[PBEsol] rock-salt MgO, +1.5% shear strain between [001] and [110]: total (electronic + ionic) dielectric constant = 10.4; vs experimental value: unstrained MgO (Fm-3m): static permittivity = 9.64 (295 K, from infrared oscillator fit, infrared reflectivity fit)